First-principles data

RPBE at r2SCAN's lattice predicts that B on Si's site next to interstitial C in 4H-SiC [P63mc] (4H polytype, charge 0, Cs symmetry) has a minimum B-C bond distance at the defect site of 1.467 Å.
PBEsol at r2SCAN's lattice predicts that B on Si's site next to interstitial C in diamond cubic Si [Fd-3m] (charge +1, C3v symmetry) (remark: the structure may be metastable in r2SCAN) has a bond length r(B–C) at the defect centre (64-site cell, one-point Brillouin-zone sampling) of 1.434 Å.